First-principles data

Calculations on the reaction Al* + 3 F* + 2 CO(g) → Al vacancy + AlF3(CO)2(g) at a top Al atom (originally bonded to 6 F) on alpha-AlF3 (01-12), 6-fold coordinated site (in-plane supercell area: 1.92 nm2) with RPBE//r²SCAN+rVV10 (remark: not checked against measurements) yield an overall ΔE per removed atom of 2.61 eV.
With rev-vdW-DF2//r²SCAN+rVV10, we obtain for the reaction Sr* + 2 F* + PMe3(g) → Sr vacancy + SrF2(PMe3)(g) at a top Sr atom (originally bonded to 7 F) on (111) SrF2 surface (in-plane supercell area: 1.29 nm2) (remark: not checked against measurements) an overall ΔE per removed atom of 5.51 eV.
Calculations on the reaction Ba* + 2 F* + 2 PMe3(g) → Ba vacancy + BaF2(PMe3)2(g) at a top Ba atom (originally bonded to 7 F) on (111) BaF2 surface (in-plane supercell area: 1.48 nm2) with r²SCAN+rVV10 (remark: not checked against measurements) yield an overall ΔE per removed atom of 4.78 eV.
Calculations on the reaction Zr* + 4 F* + 2 Hacnac(g) → Zr vacancy + ZrF2(acnac)2(g) + 2 HF(g) (acnac = 4-iminopent-2-en-2-olate) at a top Zr atom (originally bonded to 6 F) on β-ZrF4(100) (1.54 nm² cell) with rev-vdW-DF2//r²SCAN+rVV10 (remark: r2SCAN+rVV10 missed its lab check on which materials etch) yield an overall ΔE per removed atom of 2.67 eV.
Calculations on the reaction Zn* + 2 F* + Sn(acac)2(g) → Zn vacancy + ZnF(acac)(g) + SnF(acac)(g) at a top Zn atom (originally bonded to 5 F) on ZnF2(101) (1.32 nm² cell) with ωB97M-V//r²SCAN+rVV10 (remark: r2SCAN+rVV10 missed its lab check on which materials etch) yield an overall ΔE per removed atom of 2.87 eV.
With rev-vdW-DF2//r²SCAN+rVV10, we obtain for the etch reaction LaCl3(s) + CH3SH(g) → LaCl2(SCH3)(g) + HCl(g) of bulk LaCl3 crystal (space group P63/m) (remark: only r2SCAN+rVV10 has a lab check's verdict) an overall ΔE per removed atom of 4.02 eV.
With rev-vdW-DF2//r²SCAN+rVV10, we obtain for the reaction Sn* + 4 F* + 3 NH3(g) → Sn vacancy + SnF(NH2)3(g) + 3 HF(g) at a top Sn atom (originally bonded to 6 F) on (001) SnF4 surface (in-plane supercell area: 1.65 nm2) (remark: r2SCAN+rVV10 missed its lab check on which materials etch) an overall ΔE per removed atom of 4.59 eV.
Calculations on the reaction Ga* + 3 F* + HBr(g) → Ga vacancy + GaF2Br(g) + HF(g) at a top Ga atom (originally bonded to 5 F) on 5-fold site on the GaF3(01-12) surface (in-plane supercell area: 2.01 nm2) with RPBE//r²SCAN+rVV10 (remark: r2SCAN+rVV10 missed its lab check on which materials etch) yield an overall ΔE per removed atom of 1.73 eV.
Calculations on the reaction Hf* + 4 F* + Zn(C2H5)2(g) → Hf vacancy + HfF3(C2H5)(g) + ZnF(C2H5)(g) at a top Hf atom (originally bonded to 6 F) on (-111) HfF4 surface (in-plane supercell area: 1.78 nm2) with ωB97M-V//r²SCAN+rVV10 (remark: r2SCAN+rVV10 missed its lab check on which materials etch) yield an overall ΔE per removed atom of 3.99 eV.
With rev-vdW-DF2//r²SCAN+rVV10, we obtain for the reaction Zr* + 4 F* + NH3(g) → Zr vacancy + ZrF4(NH3)(g) at a top Zr atom (originally bonded to 6 F; already out on the surface, 6.4 Å from its lattice site) on fluorinated monoclinic ZrO2(-111), with 18.0 F per nm² (in a rebuilt form of the surface, 1.33 nm² cell) (remark: not checked against measurements; the surface has many rebuilt forms, and lower ones may exist; the surface is metastable, as it has a lower form) an overall ΔE per removed atom of 1.08 eV.
Calculations on the etch reaction PbF2(s) + 2 H(Me2amd)(g) → Pb(Me2amd)2(g) + 2 HF(g) (Me2amd = N,N'-dimethylacetamidinate) of bulk PbF2 crystal (space group Fm-3m) with HSE06-D3(BJ)//r²SCAN+rVV10 (remark: only r2SCAN+rVV10 has a lab check's verdict) yield an overall ΔE per removed atom of 2.84 eV.
Calculations on the reaction Cd* + 2 F* + 2 NH3(g) → Cd vacancy + CdF2(NH3)2(g) at a top Cd atom (originally bonded to 7 F) on CdF2(111) (1.50 nm² cell) with ωB97M-V//r²SCAN+rVV10 (remark: not checked against measurements) yield an overall ΔE per removed atom of 3.16 eV.
Calculations on the etch reaction ScF3(s) + 2 Htfac(g) → ScF(tfac)2(g) + 2 HF(g) (tfac = trifluoroacetylacetonate) of bulk ScF3 crystal (space group Pm-3m) with ωB97M-V//r²SCAN+rVV10 (remark: only r2SCAN+rVV10 has a lab check's verdict) yield an overall ΔE per removed atom of 2.44 eV.
Calculations on the etch reaction PdCl2(s) + 2 H2(g) → PdH2(g) + 2 HCl(g) of bulk PdCl2 crystal (space group Pnnm) with HSE06-D3(BJ)//r²SCAN+rVV10 (remark: only r2SCAN+rVV10 has a lab check's verdict) yield an overall ΔE per removed atom of 3.16 eV.
With r²SCAN+rVV10, we obtain for the reaction Y* + 3 F* + SiH4(g) → Y vacancy + YHF2(g) + SiH3F(g) at a top Y atom (originally bonded to 3 O and 3 F) on F-terminated bixbyite Y2O3(111) (3.1 F nm⁻²) (in-plane supercell area: 1.94 nm2) (remark: this method missed its lab check on which materials etch) an overall ΔE per removed atom of 9.98 eV.
With r²SCAN+rVV10, we obtain for the reaction Y* + 3 F* + 2 Hacac(g) → YF(acac)2(g) + 2 HF(g) at the added Y atom (originally bonded to 6 F) on YF3 (010) with one YF3 unit added (in-plane supercell area: 1.66 nm2) (remark: this method missed its lab check on which materials etch) an overall ΔE per removed atom of 2.28 eV.
With r²SCAN+rVV10, we obtain for the reaction Sc* + 3 CH3OH(g) → Sc vacancy holding 3 H + Sc(OCH3)3(g) at a top Sc atom (originally bonded to 5 O) on Sc2O3 (bixbyite), (111) surface, no adsorbates (in-plane supercell area: 1.67 nm2) (remark: this method missed its lab check on which materials etch) an overall ΔE per removed atom of 1.40 eV.
Calculations on the reaction Cu* + 2 Hacnac(g) → Cu vacancy holding 2 H + Cu(acnac)2(g) (acnac = 4-iminopent-2-en-2-olate) at a top Cu atom (originally bonded to 3 O) on bare (111) facet of CuO (in-plane supercell area: 1.39 nm2) with rev-vdW-DF2//r²SCAN+rVV10 (remark: r2SCAN+rVV10 missed its lab check on which materials etch; another spin state is close in energy; its electronic state is in doubt; r2SCAN+rVV10 distorts this crystal's cell) yield an overall ΔE per removed atom of -0.48 eV.
Calculations on the reaction Cu* + Cl* + CF3COOH(g) → Cu vacancy + Cu(CF3COO)(g) + HCl(g) at a top Cu atom (originally bonded to 3 Cl) on (110) CuCl surface (in-plane supercell area: 1.60 nm2) with HSE06-D3(BJ)//r²SCAN+rVV10 (remark: r2SCAN+rVV10 missed its lab check on which materials etch; the whole slab distorted, so it may not be the real surface) yield an overall ΔE per removed atom of 3.57 eV.
Calculations on the reaction Cu* + 2 Cl* + CH3SH(g) → Cu vacancy + CuCl(SCH3)(g) + HCl(g) at a top Cu atom (originally bonded to 4 Cl) on CuCl2(001) (1.67 nm² cell) with RPBE//r²SCAN+rVV10 (remark: r2SCAN+rVV10 missed its lab check on which materials etch; a lower magnetic state may exist; its electronic state is in doubt) yield an overall ΔE per removed atom of 1.03 eV.
With HSE06-D3(BJ)//r²SCAN+rVV10, we obtain for the reaction Al* + 3 F* + 3 Hdmae(g) → Al vacancy + Al(dmae)3(g) + 3 HF(g) (dmae = 2-dimethylaminoethoxide) at a top Al atom (originally bonded to 3 F and 3 O) on fluorinated α-phase Al2O3(0001) with 10.2 F per square nanometre (rebuilt surface, 1.37 nm² simulation cell) (remark: r2SCAN+rVV10 missed its lab check on which materials etch; the surface has many rebuilt forms, and lower ones may exist) an overall ΔE per removed atom of 4.36 eV.